HSE06 on r²SCAN geometries gives an O atom (bonded to 3 In and 1 Ga at 1.92 to 2.34 Å) in amorphous In-Ga-O with In:Ga = 2:1 (pristine structure from quench run 4) (remark: such values missed their lab check; a learned potential made the glass) an electric quadrupole coupling constant C_Q of the O-17 nucleus of 3.42 MHz. r²SCAN predicts that an O atom (bonded to 4 Zn; 3.75 Å from the defect) at interstitial H (charge -1; as a hydroxyl; nearest metals Zn at 2.4 Å, In at 2.8 Å, In at 2.9 Å, In at 3.0 Å and In at 3.1 Å) in amorphous In-Zn-O with In:Zn = 2:1 (remark: such values missed their lab check; a learned potential made the glass; metals trap two of the electrons, and in HSE06 such forms are almost never as stable as charge +1; the sign means little, as η is near 1) has an electric quadrupole coupling constant C_Q of the O-17 nucleus of 1.55 MHz and an EFG asymmetry parameter η of 0.96. r²SCAN gives an O atom (bonded to 1 In, 1 Ga and 1 Zn at 1.81 to 2.12 Å) in a-InGaZnO (In:Ga:Zn = 1:4:1) (pristine structure from quench run 7) (remark: such values missed their lab check; a learned potential made the glass) an electric quadrupole coupling constant C_Q of the O-17 nucleus of 4.71 MHz and an EFG asymmetry parameter η of 0.25. r²SCAN gives an O atom (bonded to 4 In; 2.38 Å from the defect) at interstitial H (charge -1; as a hydroxyl; nearest metals In at 2.5 Å, In at 2.6 Å, In at 2.8 Å, In at 2.9 Å and In at 3.3 Å) in amorphous In-Zn-O with In:Zn = 1:2 (remark: such values missed their lab check; a learned potential made the glass; metals trap two of the electrons, and in HSE06 such forms are almost never as stable as charge +1; includes a lasting rearrangement of the glass) an electric quadrupole coupling constant C_Q of the O-17 nucleus of 1.81 MHz and an EFG asymmetry parameter η of 0.36. HSE06 on r²SCAN geometries predicts that an O atom (bonded to 3 In; 3.47 Å from the defect) at interstitial H (charge -1; as H on metal; nearest metals In at 1.7 Å, In at 2.2 Å, In at 2.6 Å, In at 2.8 Å and In at 2.9 Å) in am-In2O3 (remark: such values missed their lab check; a learned potential made the glass; usually not the lowest form at this charge) has an electric quadrupole coupling constant C_Q of the O-17 nucleus of 5.26 MHz. LAK on r²SCAN geometries predicts that an O atom (bonded to 1 In and 2 Ga; 3.09 Å from the defect) at an O vacancy holding one H (charge +1; as H on metal; the missing O was bonded to 3 In; nearest metals In at 2.0 Å, In at 2.1 Å, In at 2.4 Å, Ga at 3.1 Å and Zn at 3.3 Å) in amorphous In-Ga-Zn oxide (In:Ga:Zn = 2:3:1) (remark: such values missed their lab check; a learned potential made the glass) has an electric quadrupole coupling constant C_Q of the O-17 nucleus of 5.61 MHz. LAK on r²SCAN geometries predicts that an O atom (bonded to 2 In and 1 Zn; 2.93 Å from the defect) at an O vacancy holding one H (charge -1; as H on metal; the missing O was bonded to 2 In, 1 Ga and 1 Zn; nearest metals Zn at 1.9 Å, In at 2.3 Å, In at 2.3 Å, Ga at 2.5 Å and In at 3.4 Å) in a-InGaZnO (In:Ga:Zn = 1:2:1) (remark: such values missed their lab check; a learned potential made the glass; it may ionize in a larger cell; metals trap two of the electrons, and in HSE06 such forms are almost never as stable as charge +1) has an electric quadrupole coupling constant C_Q of the O-17 nucleus of 4.51 MHz. LAK on r²SCAN geometries predicts that an O atom (bonded to 4 Zn; 2.79 Å from the defect) at two interstitial H from a split H2 (charge 0; as one H on metal and a hydroxyl; the metals nearest to either H are Zn at 1.6 Å, Zn at 2.4 Å, Zn at 2.5 Å, In at 2.6 Å and In at 2.7 Å) in amorphous In-Zn-O with In:Zn = 1:5 (remark: such values missed their lab check; a learned potential made the glass; includes a lasting rearrangement of the glass) has an electric quadrupole coupling constant C_Q of the O-17 nucleus of -0.81 MHz. HSE06 on r²SCAN geometries gives an O atom (bonded to 2 Ga and 2 Zn at 1.86 to 2.45 Å) in amorphous Ga-Zn oxide (Ga:Zn = 1:2) (defect-free, quenched sample 4) (remark: such values missed their lab check; a learned potential made the glass) an electric quadrupole coupling constant C_Q of the O-17 nucleus of -3.80 MHz. HSE06 on r²SCAN geometries gives an O atom (bonded to 1 In and 3 Ga; 2.87 Å from the defect) at an O vacancy (charge 0; the missing O was bonded to 2 In and 2 Ga; nearest metals In at 2.0 Å, Ga at 2.0 Å, Ga at 2.4 Å, In at 2.9 Å and In at 3.4 Å) in amorphous In-Ga-O with In:Ga = 1:1 (remark: such values missed their lab check; a learned potential made the glass) an electric quadrupole coupling constant C_Q of the O-17 nucleus of 2.42 MHz. LAK on r²SCAN geometries gives an O atom (bonded to 3 In and 1 Zn; 3.71 Å from the defect) at an O vacancy holding two H (charge 0; as two H on metals; the missing O was bonded to 3 In and 1 Zn; nearest metals In at 2.0 Å, Zn at 2.1 Å, In at 2.2 Å, In at 2.3 Å and Zn at 3.6 Å) in a-InGaZnO (In:Ga:Zn = 2:1:2) (remark: such values missed their lab check; a learned potential made the glass) an electric quadrupole coupling constant C_Q of the O-17 nucleus of 2.03 MHz. HSE06 on r²SCAN geometries gives an O atom (bonded to 3 Ga at 1.81 to 1.92 Å) in amorphous Ga-Zn-O with Ga:Zn = 5:1 (pristine structure from quench run 7) (remark: such values missed their lab check; a learned potential made the glass) an electric quadrupole coupling constant C_Q of the O-17 nucleus of 5.01 MHz. LAK on r²SCAN geometries predicts that an O atom (bonded to 1 In and 2 Ga; 2.50 Å from the defect) at interstitial H (charge -1; as H on metal; nearest metals Ga at 1.6 Å, Ga at 2.2 Å, Ga at 2.6 Å, In at 2.8 Å and Ga at 3.1 Å) in amorphous In-Ga-O with In:Ga = 1:2 (remark: such values missed their lab check; a learned potential made the glass; usually not the lowest form at this charge) has an electric quadrupole coupling constant C_Q of the O-17 nucleus of 5.98 MHz. HSE06 on r²SCAN geometries predicts that an O atom (bonded to 1 In, 1 Ga and 2 Zn; 3.12 Å from the defect) at an O vacancy (charge 0; the missing O was bonded to 1 In and 2 Ga; nearest metals Ga at 1.6 Å, Ga at 1.8 Å, In at 2.5 Å, Ga at 3.0 Å and Zn at 3.2 Å) in a-InGaZnO (In:Ga:Zn = 1:3:2) (remark: such values missed their lab check; a learned potential made the glass) has an electric quadrupole coupling constant C_Q of the O-17 nucleus of 2.93 MHz. r²SCAN predicts that an O atom (bonded to 1 In and 2 Ga at 1.82 to 2.04 Å) in amorphous In-Ga-O with In:Ga = 1:5 (pristine structure from quench run 3) (remark: such values missed their lab check; a learned potential made the glass) has an electric quadrupole coupling constant C_Q of the O-17 nucleus of 4.66 MHz and an EFG asymmetry parameter η of 0.53. LAK on r²SCAN geometries gives an O atom (bonded to 3 In and 1 Zn; 2.99 Å from the defect) at an O vacancy with one H 2.7 Å away (charge -1; as H on metal; the missing O was bonded to 2 In and 1 Ga; the metals nearest to the vacant site are In at 1.5 Å, Ga at 1.7 Å, In at 2.9 Å, Zn at 3.2 Å and In at 3.3 Å) in amorphous In-Ga-Zn oxide (In:Ga:Zn = 3:1:1) (remark: such values missed their lab check; a learned potential made the glass; metals trap two of the electrons, and in HSE06 such forms are almost never as stable as charge +1; includes a lasting rearrangement of the glass) an electric quadrupole coupling constant C_Q of the O-17 nucleus of -3.43 MHz.